DFT results

amorphous InGaZnO4 of low density (5.53 g/cm³), O atom (bonded to 1 Ga and 3 Zn at 1.86 to 2.08 Å), defect-free, quenched sample 1; LAK on r2SCAN geometries (remark: such values missed their lab check; a learned potential made the glass); quadrupole coupling C_Q of ¹⁷O -2.35 MHz
Ga$_{2}$O$_{3}$ (amorphous), O atom (bonded to 3 Ga at 1.80 to 2.04 Å), quenched structure 3, no defects; LAK on r2SCAN geometries (remark: such values missed their lab check; a learned potential made the glass); quadrupole coupling C_Q of ¹⁷O 5.20 MHz
amorphous In-Ga oxide (In:Ga = 1:1), O atom (bonded to 3 In and 1 Ga at 1.86 to 2.31 Å), defect-free, quenched sample 2; r2SCAN with semicore states (remark: such values missed their lab check; a learned potential made the glass); quadrupole coupling C_Q of ¹⁷O -1.77 MHz
amorphous Ga-Zn-O with Ga:Zn = 1:5, O atom (bonded to 1 Ga and 2 Zn; 3.91 Å from the defect) at an O vacancy (charge +2; the missing O was bonded to 1 Ga and 2 Zn; nearest metals Zn at 2.0 Å, Ga at 2.0 Å, Zn at 2.5 Å, Zn at 3.2 Å and Ga at 3.2 Å); HSE06 on r2SCAN geometries (remark: such values missed their lab check; a learned potential made the glass); quadrupole coupling C_Q of ¹⁷O 4.16 MHz
amorphous In-Ga-Zn oxide (In:Ga:Zn = 2:2:1), O atom (bonded to 2 In, 1 Ga and 1 Zn; 3.64 Å from the defect) at interstitial H (charge +1; as a hydroxyl; nearest metals In at 2.5 Å, In at 2.7 Å, In at 2.7 Å, In at 2.7 Å and Zn at 2.7 Å); HSE06 on r2SCAN geometries (remark: such values missed their lab check; a learned potential made the glass; includes a lasting rearrangement of the glass); quadrupole coupling C_Q of ¹⁷O -1.56 MHz
amorphous In-Zn-O with In:Zn = 5:1, O atom (bonded to 3 In at 2.09 to 2.13 Å), quenched structure 1, no defects; r2SCAN (remark: such values missed their lab check; a learned potential made the glass); quadrupole coupling C_Q of ¹⁷O 5.19 MHz; field-gradient asymmetry η 0.55
a-In–Ga–Zn–O with cation ratio In:Ga:Zn = 1:1:4, O atom (bonded to 1 Ga and 3 Zn; 3.00 Å from the defect) at an O vacancy holding two H (charge 0; as two H on metals; the missing O was bonded to 1 Ga and 2 Zn; nearest metals Zn at 1.8 Å, Zn at 1.9 Å, Ga at 2.4 Å, Zn at 3.3 Å and Ga at 3.3 Å); LAK on r2SCAN geometries (remark: such values missed their lab check; a learned potential made the glass); quadrupole coupling C_Q of ¹⁷O 2.22 MHz
a-In–Ga–Zn–O with cation ratio In:Ga:Zn = 2:1:2, O atom (bonded to 1 In and 3 Zn; 3.96 Å from the defect) at interstitial H (charge -1; as a hydroxyl; nearest metals Zn at 2.5 Å, In at 2.7 Å, Ga at 2.7 Å, Ga at 2.9 Å and Ga at 3.0 Å); HSE06 on r2SCAN geometries (remark: such values missed their lab check; a learned potential made the glass; it may ionize in a larger cell; metals trap two of the electrons, and in HSE06 such forms are almost never as stable as charge +1; includes a lasting rearrangement of the glass); quadrupole coupling C_Q of ¹⁷O 2.73 MHz
amorphous In-Ga-Zn oxide (In:Ga:Zn = 2:1:3), O atom (bonded to 3 Zn; 3.35 Å from the defect) at an O vacancy holding one H (charge +1; as H on metal; the missing O was bonded to 1 In, 1 Ga and 2 Zn; nearest metals Ga at 1.8 Å, Zn at 2.0 Å, Zn at 2.4 Å, In at 2.6 Å and Zn at 3.5 Å); r2SCAN (remark: such values missed their lab check; a learned potential made the glass); quadrupole coupling C_Q of ¹⁷O -2.39 MHz; field-gradient asymmetry η 0.64
amorphous In-Ga-Zn oxide (In:Ga:Zn = 4:2:3), O atom (bonded to 2 In and 1 Ga; 3.55 Å from the defect) at an O vacancy (charge +2; the missing O was bonded to 1 In, 1 Ga and 2 Zn; nearest metals Zn at 2.3 Å, Zn at 2.3 Å, Ga at 2.9 Å, Ga at 3.2 Å and In at 3.7 Å); LAK on r2SCAN geometries (remark: such values missed their lab check; a learned potential made the glass; includes a lasting rearrangement of the glass); quadrupole coupling C_Q of ¹⁷O 5.48 MHz
amorphous In-Zn-O with In:Zn = 1:5, O atom (bonded to 2 In and 2 Zn at 1.96 to 2.30 Å), quenched structure 2, no defects; r2SCAN with semicore states (remark: such values missed their lab check; a learned potential made the glass); quadrupole coupling C_Q of ¹⁷O 1.67 MHz
amorphous In-Zn-O with In:Zn = 2:1, O atom (bonded to 3 In and 1 Zn at 2.03 to 2.30 Å), quenched structure 1, no defects; LAK on r2SCAN geometries (remark: such values missed their lab check; a learned potential made the glass; the sign means little, as η is near 1); quadrupole coupling C_Q of ¹⁷O 3.17 MHz
amorphous In-Ga-Zn oxide (In:Ga:Zn = 2:1:1), O atom (bonded to 2 In, 1 Ga and 1 Zn at 1.84 to 2.34 Å), defect-free, quenched sample 1; r2SCAN (remark: such values missed their lab check; a learned potential made the glass); quadrupole coupling C_Q of ¹⁷O 2.90 MHz; field-gradient asymmetry η 0.55
amorphous Ga-Zn-O with Ga:Zn = 1:1, O atom (bonded to 2 Ga and 1 Zn at 1.82 to 1.93 Å), quenched structure 1, no defects; HSE06 on r2SCAN geometries (remark: such values missed their lab check; a learned potential made the glass); quadrupole coupling C_Q of ¹⁷O 5.61 MHz
amorphous In-Ga-Zn oxide (In:Ga:Zn = 1:4:1), O atom (bonded to 1 Ga and 3 Zn at 1.89 to 2.12 Å), defect-free, quenched sample 1; HSE06 on r2SCAN geometries (remark: such values missed their lab check; a learned potential made the glass); quadrupole coupling C_Q of ¹⁷O -1.96 MHz
a-In–Ga–Zn–O with cation ratio In:Ga:Zn = 1:3:2, O atom (bonded to 1 In and 2 Zn at 1.94 to 2.10 Å), quenched structure 1, no defects; LAK on r2SCAN geometries (remark: such values missed their lab check; a learned potential made the glass); quadrupole coupling C_Q of ¹⁷O 2.83 MHz